Calculated properties

crystal	space group	system	functional	hydrolysis energy (forming NH₃) [eV per H₂O]
Hf₂N₁₁ScTi₆	Cm, monoclinic	anion: N	r2SCAN meta-GGA	-1.60